DFT results

HSE06-D3(BJ)//r2SCAN+rVV10 run on dimer-reconstructed clean (100) surface of silicon, p(2×2) with buckled dimers, etch step CHF3(g) → CHF2 (on 1 Si) + F (on 1 Si) (CHF3 breaking its C-F bond), 1.18 nm² supercell (remark: not checked against measurements) finished: activation barrier relative to the adsorbed state = 0.75 eV, energy of the TS referenced to the separated reactants = 0.51 eV, activation energy of the reverse reaction = 2.97 eV, effective barrier, defined as the largest rise from any state to a later state = 0.75 eV
HSE06-D3(BJ)//r2SCAN+rVV10 run on (101) surface of α-cristobalite SiO2 with a single-silanol density of 4.9 nm⁻², etch step (*O)3Si(SH) + HCl(g) → (*O)3SiCl + H2S(g) (HCl replacing SH), cell area 1.63 nm² (remark: r2SCAN+rVV10 missed its lab check on barriers; a higher saddle may lie on the way; a lower path may exist; the saddle covers only a later part of the step) finished: activation barrier relative to the adsorbed reactants = 1.27 eV, ΔE‡ measured from the separated reactants = 0.90 eV, overall energy barrier (largest increase from any state to a subsequent one, including desorption) = 1.27 eV
rev-vdW-DF2//r2SCAN+rVV10 run on H-terminated Si0.5Ge0.5(100)-(2×1) (one H per dimer atom), reaction Si-H* + SiMe3(NMe2) → Si-NMe2* + SiHMe3 (SiMe3(NMe2) = (dimethylamino)trimethylsilane), surface cell area 1.22 nm² (remark: r2SCAN+rVV10 missed its lab check on barriers; one random arrangement of the alloy) finished: activation energy from the adsorbed state = 1.23 eV, transition-state energy referenced to the reactants at infinite separation = 0.78 eV